Computed values

Compound; Case; Functional; Remark; Result
gaseous NCl2Br; name: bromodichloroamine; PBE0-D3(BJ)//ωB97X-D3(BJ); -; vertical ionization potential 9.97 eV
gaseous TaF5(OH2); name: aquapentafluorotantalum; ωB97M-V//ωB97X-D3(BJ); "not checked against measurements; probably too low, as the hole spreads too widely"; vertical ionization potential 14.11 eV
gaseous COBr2; name: carbonyl bromide; r2SCAN-D4//ωB97X-D3(BJ); this method's mean absolute error is over its lab check's limit; vertical ionization potential 10.54 eV
gaseous HfCl3(NH3); name: amminetrichlorohafnium; CCSD(T)//ωB97X-D3(BJ); not checked against measurements; "vertical ionization potential 6.81 eV; adiabatic ionization potential 5.87 eV; vertical electron affinity (VEA) 0.80 eV; adiabatic electron affinity (EA_a) 1.11 eV; anion vertical detachment energy 1.35 eV"
gaseous Sb(SiMe3); name: (trimethylsilyl)antimony; CCSD(T)//ωB97X-D3(BJ); not checked against measurements; "vertical ionization potential 7.96 eV; adiabatic ionization energy (rearranged cation) 7.77 eV; vertical electron affinity (VEA) 1.37 eV; adiabatic electron affinity (EA_a) 1.51 eV; anion vertical detachment energy 1.61 eV"
gaseous WHF5; name: pentafluorohydridotungsten; r2SCAN-D4//ωB97X-D3(BJ); not checked against measurements; "vertical ionization potential 12.42 eV; adiabatic ionization energy (rearranged cation) 9.20 eV; vertical electron affinity (VEA) 1.79 eV; adiabatic electron affinity (EA_a) 2.68 eV; anion vertical detachment energy 3.25 eV"
gaseous AlMe2(SiH3); name: dimethyl(silyl)aluminium; CCSD(T)//ωB97X-D3(BJ); not checked against measurements; "vertical ionization potential 9.28 eV; adiabatic ionization potential 8.40 eV; adiabatic electron affinity (EA_a) 0.48 eV; anion vertical detachment energy 1.18 eV"
gaseous VCl3(NHMe); name: trichloro(methylamido)vanadium; B2GP-PLYP-D3(BJ)//ωB97X-D3(BJ); "not checked against measurements; the double hybrid and the other functionals disagree; spin-contaminated"; vertical ionization potential 7.10 eV
gaseous TiO; name: titanium monoxide; B2GP-PLYP-D3(BJ)//ωB97X-D3(BJ); not checked against measurements; "vertical ionization potential 6.79 eV; vertical electron affinity (VEA) 1.05 eV; adiabatic electron affinity (EA_a) 1.10 eV; anion vertical detachment energy 1.09 eV"
gaseous GaMe2(NH2); name: amidodimethylgallium; r2SCAN-D4//ωB97X-D3(BJ); this method's mean absolute error is over its lab check's limit; vertical ionization potential 9.02 eV
gaseous YO; name: yttrium monoxide; r2SCAN-D4//ωB97X-D3(BJ); not checked against measurements; "vertical ionization potential 6.09 eV; adiabatic ionization potential 6.06 eV; vertical electron affinity (VEA) 1.05 eV; adiabatic electron affinity (EA_a) 1.09 eV; anion vertical detachment energy 1.11 eV"
gaseous ReO2Br; name: bromodioxorhenium; PBE0-D3(BJ)//ωB97X-D3(BJ); not checked against measurements; "vertical ionization potential 9.67 eV; adiabatic ionization potential 9.51 eV; vertical electron affinity (VEA) 2.29 eV; adiabatic electron affinity (EA_a) 2.50 eV; anion vertical detachment energy 2.68 eV"
gaseous WOS2; name: oxodisulfidotungsten; ωB97M-V//ωB97X-D3(BJ); not checked against measurements; "vertical ionization potential 9.38 eV; adiabatic ionization energy (rearranged cation) 9.12 eV; vertical electron affinity (VEA) 3.44 eV; adiabatic electron affinity (EA_a) 3.81 eV; anion vertical detachment energy 4.38 eV"
gaseous As(OMe)3; name: trimethoxyarsine; PBE0-D3(BJ)//ωB97X-D3(BJ); not checked against measurements; "vertical ionization potential 9.38 eV; adiabatic ionization potential 8.82 eV"
gaseous SiMe(NH2)3; name: triamino(methyl)silane; B2GP-PLYP-D3(BJ)//ωB97X-D3(BJ); not checked against measurements; "vertical ionization potential 9.04 eV; adiabatic ionization potential 8.43 eV"
gaseous Ni(EtCp)F; name: (ethylcyclopentadienyl)fluoronickel; ωB97M-V//ωB97X-D3(BJ); "not checked against measurements; spin-contaminated"; "vertical ionization potential 8.49 eV; adiabatic ionization potential 8.22 eV"